First-principles data

WFeLi4Te2O12 (space group P1, No. 1) by r²SCAN+U → effective mass of holes at an angle of 13° to [1−10] 2.6 mₑ, effective mass of holes at an angle of 15° to [110] 9.6 mₑ, hole effective mass at 9° from the c* axis 31 mₑ
PuBe2Ba2O6 (space group R-3m, No. 166) by DFT (r2SCAN) → hole effective mass in the ab plane 7.5 mₑ, hole mass parallel to the c-axis 8.1 mₑ
C8H4O8Pb2 (space group P-1) by r²SCAN+rVV10 → effective hole mass along a direction tilted 11° from the c axis 2.0 mₑ, effective hole mass at 11 degrees from the direction perpendicular to the a–c plane 3.2 mₑ, hole effective mass at 9° from the normal to the bc plane 13 mₑ
Tl3NaRb2Br6 (space group C2/m, No. 12) by r²SCAN+rVV10 → effective mass of holes at an angle of 13° to [101] 1.4 mₑ, hole mass along the b-axis 4.7 mₑ, effective mass of holes at an angle of 13° to [10−1] 4.8 mₑ